Simulation summary

Ba2La4CuPtO10 (Cmmm)
functional: r2SCAN meta-GGA
theoretical density: 7.43 g cm⁻³
E_compound − E_competing phases: 1 meV/atom
cohesive energy of the solid: 6.10 eV per atom

KRe2O4F7 (P2/c)
functional: r2SCAN+rVV10
theoretical density: 5.27 g cm⁻³
E_compound − E_competing phases: -27 meV/atom
cohesive energy of the solid: 4.83 eV per atom

La2Co3 (Cmce)
functional: r2SCAN meta-GGA
theoretical density: 7.56 g cm⁻³
E_compound − E_competing phases: 37 meV/atom
cohesive energy of the solid: 4.43 eV per atom
DOS at the Fermi level: 0.69 per eV per atom

GaZr4Se8 (R-3m)
functional: r2SCAN meta-GGA
theoretical density: 5.05 g cm⁻³
E_compound − E_competing phases: 37 meV/atom
cohesive energy of the solid: 4.95 eV per atom
DOS at the Fermi level: 0.36 per eV per atom

MgZr(PO4)2·4H2O (P-1)
functional: r2SCAN+rVV10
theoretical density: 2.73 g cm⁻³
E_compound − E_competing phases: -10 meV/atom
cohesive energy of the solid: 4.87 eV per atom

olivine manganese(III) phosphate
functional: r2SCAN+U
theoretical density: 3.60 g cm⁻³
E_compound − E_competing phases: 16 meV/atom
experimental value: density = 3.4 g/cm³ (purpurite)

Sb17S27 (P1)
functional: r2SCAN meta-GGA
theoretical density: 4.04 g cm⁻³
E_compound − E_competing phases: 63 meV/atom
cohesive energy of the solid: 3.03 eV per atom
DOS at the Fermi level: 0.13 per eV per atom

Mg3MoO6 (R3)
functional: r2SCAN meta-GGA
theoretical density: 4.20 g cm⁻³
E_compound − E_competing phases: 44 meV/atom
cohesive energy of the solid: 5.42 eV per atom

Zn3Bi4Sb2 (P-1)
functional: DFT (PBEsol)
theoretical density: 9.01 g cm⁻³
E_compound − E_competing phases: 113 meV/atom
DOS at the Fermi level: 0.39 per eV per atom

scheelite-type yttrium orthovanadate
functional: r2SCAN+rVV10
theoretical density: 4.82 g cm⁻³
E_compound − E_competing phases: 8 meV/atom
cohesive energy of the solid: 6.75 eV per atom
experimental value: YVO4 (I41/amd): density = 4.22 g/cm³ (298 K)

Y2Cu2Ag (P4/mbm)
functional: r2SCAN+rVV10
theoretical density: 6.84 g cm⁻³
E_compound − E_competing phases: 34 meV/atom
cohesive energy of the solid: 4.26 eV per atom
DOS at the Fermi level: 0.83 per eV per atom

HfTi5C3 (C2/m)
functional: r2SCAN meta-GGA
theoretical density: 6.03 g cm⁻³
E_compound − E_competing phases: 19 meV/atom
cohesive energy of the solid: 6.59 eV per atom
DOS at the Fermi level: 0.36 per eV per atom

La4Ru (C2/m)
functional: r2SCAN meta-GGA
theoretical density: 6.31 g cm⁻³
E_compound − E_competing phases: 58 meV/atom
cohesive energy of the solid: 4.59 eV per atom
DOS at the Fermi level: 1.09 per eV per atom

La3BeSi3 (Imm2)
functional: r2SCAN meta-GGA
theoretical density: 5.13 g cm⁻³
E_compound − E_competing phases: 18 meV/atom
cohesive energy of the solid: 4.94 eV per atom
DOS at the Fermi level: 0.42 per eV per atom

Ca3Ni6Sb4As2 (Immm)
functional: r2SCAN meta-GGA
theoretical density: 6.52 g cm⁻³
E_compound − E_competing phases: 33 meV/atom
cohesive energy of the solid: 3.93 eV per atom
DOS at the Fermi level: 0.48 per eV per atom

Ba2CdAs2 (Cmc21)
functional: r2SCAN meta-GGA
theoretical density: 5.42 g cm⁻³
E_compound − E_competing phases: -70 meV/atom
cohesive energy of the solid: 3.34 eV per atom

CsSnS3 (P-1)
functional: r2SCAN+rVV10
theoretical density: 3.83 g cm⁻³
E_compound − E_competing phases: -13 meV/atom
cohesive energy of the solid: 3.57 eV per atom
experimental value: density = 3.78 g/cm³ (triclinic, single crystal, calculated from X-ray cell)

CdGeSbP (Cc)
functional: r2SCAN+rVV10
theoretical density: 5.34 g cm⁻³
E_compound − E_competing phases: 52 meV/atom
cohesive energy of the solid: 2.98 eV per atom

Hf2MoC3 (P-3m1)
functional: DFT-LDA
theoretical density: 12.07 g cm⁻³
E_compound − E_competing phases: 82 meV/atom
DOS at the Fermi level: 0.25 per eV per atom

Ag2HgGeS4 (Pna21)
functional: r2SCAN meta-GGA
theoretical density: 5.53 g cm⁻³
E_compound − E_competing phases: -9 meV/atom
cohesive energy of the solid: 3.04 eV per atom
experimental value: Ag2HgGeS4 (orthorhombic): density = 5.629 g/cm³ (X-ray density)

ScPd5Te (P4/mmm)
functional: r2SCAN meta-GGA
theoretical density: 9.58 g cm⁻³
E_compound − E_competing phases: 17 meV/atom
cohesive energy of the solid: 4.47 eV per atom
DOS at the Fermi level: 0.47 per eV per atom

Bi10Te3 (R-3m)
functional: r2SCAN+D4
theoretical density: 8.84 g cm⁻³
E_compound − E_competing phases: 6 meV/atom
DOS at the Fermi level: 0.06 per eV per atom

Ti3GaN (Pm-3m)
functional: r2SCAN meta-GGA
theoretical density: 5.51 g cm⁻³
E_compound − E_competing phases: 110 meV/atom
cohesive energy of the solid: 5.39 eV per atom
DOS at the Fermi level: 0.83 per eV per atom

Y2Co3Ge5 (Ibam)
functional: r2SCAN meta-GGA
theoretical density: 7.40 g cm⁻³
E_compound − E_competing phases: 0 meV/atom
cohesive energy of the solid: 4.71 eV per atom
DOS at the Fermi level: 0.47 per eV per atom